Calculated properties

[r2SCAN] Ti3WNi2 (P4/mmm, tetragonal), lattice fixed to that of Ti3WIr2: average distance from each atom to its closest neighbor = 2.673 Å, Ni-site bond length averaged over the 14 nearest neighbours = 2.863 Å
[PBEsol] Sr2ZrAlO6 (Fm-3m, cubic), lattice fixed to that of Sr2TiAlO6: DOS within ~0.2 eV of E_F = 0.437 states/eV per atom
[LDA] Ca2LaInO (P4/mmm, tetragonal): DOS within ~0.4 eV of E_F = 0.354 states/eV per atom, frequency of the highest optical mode at Γ in the computed cell = 327.0 1/cm
[HSE06] Cu3GeN (Pm-3m, cubic) (remark: doubtful: it includes the strain energy of another functional's geometry): formation energy from the elements = 0.48 eV/atom
[HSE06] Rb2ZnGeSe4 (I-42m, tetragonal), under biaxial strain of -3% in the (100) plane, other dimensions fixed: calculated electronic band gap = 2.62 eV
[r2SCAN] Ba4Cd (I4/m, tetragonal): formation energy from the elements = -0.15 eV/atom
[MVS] Li4BaSb2 (R-3m, rhombohedral): harmonic average of the effective mass of holes over crystal directions = 0.400 m_e
[r2SCAN] BaSm2O3 (P-3m1, trigonal), lattice fixed to that of BaLa2O3: DOS within ~0.2 eV of E_F = 1.034 states/eV per atom, near-E_F spin polarization = 84.73 %, largest single-site spin moment (m_max) = 5.433 μB
[PBEsol] cadmium cyanamide (R-3m, rhombohedral), biaxial ε_∥ = +3%, (11-20) plane (remark: doubtful: two programs disagree under PBEsol): average lattice thermal conductivity at 300 K = 4.012 W m-1 K-1, κ_ph(300 K) perpendicular to the c axis = 3.000 W m-1 K-1, lattice contribution to the c-axis thermal conductivity at 300 K = 6.036 W m-1 K-1, average κ_L at 300 K (isotopically pure) = 4.027 W m-1 K-1
[r2SCAN] Rb2HfBr4I2 (C2/m), -2.4% uniaxial strain along [010]: distance from I to its farthest first-shell neighbor = 2.876 Å, mean lateral strain ε_lat = 0.636 %
[r2SCAN] InAl2PSb2 (P3m1, trigonal): lowest zone-centre optic mode frequency (negative when imaginary) = 40.25 1/cm, average lattice thermal conductivity at 300 K = 14.90 W m-1 K-1, κ_ph(300 K) perpendicular to the c axis = 17.22 W m-1 K-1, lattice contribution to the c-axis thermal conductivity at 300 K = 10.27 W m-1 K-1, average κ_L at 300 K (isotopically pure) = 15.08 W m-1 K-1
[optB88-vdW] HfRuSn (F-43m, cubic): DOS within ~0.2 eV of E_F = 1.471 states/eV per atom, average v_F = 2.829 10⁵ m/s